rev-vdW-DF2//r2SCAN+rVV10 predicts that the removal of one surface atom as GeH2(g) on H-terminated Ge(111) (one H per top Ge atom) with 3.2 H per nm² additionally adsorbed (1.25 nm² cell) (remark: not checked against measurements; a rebuilt layer, which a real surface needn't reach; an upper bound) has an energy of removal at the most favourable site found, using surface ligands where any are needed of 2.17 eV.
r2SCAN+rVV10 gives the nonpolar orthorhombic Pbcn polymorph of HfO$_2$ at cation fractions of 3.12% Sr and 3.12% W (stress-free, one quasi-random Hf30SrWO64 cell) an effective number of nearest neighbors of O of 2.8 and a mean bond length of oxygen atoms of 2.072 Å.
r²SCAN gives Ti on the In site ($\mathrm{Ti_{In}}$) in cubic InP in F$\bar{4}$3m (net spin 0 μB at charge +1 and 1 μB at charge 0) (remark: such barriers missed their lab check, and real ones can be far lower) an electron capture barrier E$_b$ (classical, CCD, initial charge state q = +1) of 0.10 eV, a Marcus barrier height for electron trapping at the defect with charge +1 of 0.09 eV, a classical h⁺ capture barrier (CCD curve crossing, q$_{initial}$ = 0) of 0.47 eV and a hole capture barrier from Marcus theory (initial charge state 0) of 0.46 eV.
RPBE//r2SCAN+rVV10 gives the etch step (*N)2SiF2 + HCl(g) → (*N)SiClF2 + *NH (HCl breaking the Si-N back bond; once the site has reacted with 1 HF; the site also has a dative bond to *NH2) on β-Si$_3$N$_4$(0001) with 6.0 × 10¹⁴ OH/cm² and 6.0 × 10¹⁴ NH/cm² (1.50 nm² cell) (remark: not checked against measurements; a proton is already shared or passed in the adsorbed state; other bonds change too; the surface is metastable, as it has a lower form) a reactant adsorption energy (negative if bound) of -0.02 eV.
r²SCAN gives diamond (Fd-3m) with Ge on 3.12% of the C sites (5.5×10²¹ cm⁻³) (periodic array of neutral dopants, at the undoped r2SCAN lattice, no spin-orbit coupling) (remark: not checked against measurements) an electron–dopant scattering potential (rms matrix element × cell volume) for states 1.25 Å⁻¹ apart and 0.34 eV from the band edge of 23 eV Å³.
RPBE predicts that a single Co adatom on Cu(100) with Ir in a quarter of its top layer (remark: not checked against measurements; the adatom is partly embedded, or the surface buckles under it; probably depends on the cell's size; the added element's arrangement is assumed) has an exchange diffusion barrier with a surface atom of 0.338 eV.
DD-PBE0 on HSE06 geometries gives Nb on the Hf site complexed with interstitial O ($\mathrm{Nb_{Hf}}$–$\mathrm{O_{i}}$) in monoclinic HfO$_2$ (charge -2, spin 1/2, about C1 symmetry, nucleus: Nb with 8 O at 2.03 to 2.37 Å, part of the defect and with the most spin) (remark: transition-metal guests' couplings missed their lab check; much of the isotropic part may be the PAW potential's error; the PAW potential put a test molecule's isotropic part far off; the orbital term is left out, and may be large) a ⁹³Nb isotropic hyperfine coupling constant of -241 MHz.
r2SCAN+rVV10 gives the band of the Si-O stretch of OH bonded to Hf and Si (one mode per cell) at the reacting site after the step O-Hf(C5H5)(OH)2* + H2O → O-Hf(OH)3* + CpH (earlier: HfCp(NMe2)3 binds at O-H and loses NMe2 as HNMe2, then H2O replaces the grafted group's NMe2 with OH, releasing HNMe2 (twice)) on (101) surface of α-cristobalite SiO$_2$ with 4.9 Q³ silanols/nm² (1.6 nm² cell) (remark: the product may have lower forms) a mean internuclear distance r of the bonds taking part in the stretch of 1.650 Å and a bond-projected interatomic force constant in Cartesian coordinates of 22.1 eV/Å².
r²SCAN gives Ni at the Ir(111)/TiN(111) coincidence interface with N-terminated TiN (one solute atom per 1.02 nm², matched at 16:13 surface cells, rotated by 13.9°, TiN strained by 0.8% and 0.8%) (remark: not checked against measurements; an idealized interface, with no sites tried inside the TiN) a ΔE$_{seg}$ (free surface) for a solute moving from a bulk Ir substitutional site onto the Ir fracture surface, negative if bound of -1.68 eV.
r²SCAN predicts that the B interstitial ($\mathrm{B_{i}}$) in TaN in P$\bar{6}$2m (another low site, B takes a site of N and pushes that atom out, B next to 1 N, host N displaced off the lattice sites, 0.29 Å from the nearest ideal N site) has a nearest B–N separation of 1.62 Å.
r²SCAN predicts that boron substituted on an Si site at the coincidence interface of tetragonal MoSi$_2$(110) with titanium(0001) (most stable site, one solute atom per 0.71 nm², matched at 4:9 surface cells, rotated by 0.1°, Ti strained by 2.8% and 2.5%) (remark: an idealized interface, with no sites tried inside the Ti; a lower structure may exist; a lower, rearranged form isn't counted) has a shortest B-Si distance from the solute of 1.99 Å, a shortest B-Mo distance from the solute of 2.40 Å, a shortest B-Ti distance from the solute of 2.49 Å and an atomic volume of the B solute (Voronoi) of 10.3 Å^3.
r²SCAN gives a vacancy of Ga next to interstitial H in zinc-blende GaP in F-43m (charge -2, atom: Ga with 4 P at 2.31 to 2.39 Å, 3.8 Å from the defect) a ground-state Bader charge of Ga of 0.77 e and a defect-induced change in the Bader charge on gallium of -0.03 e.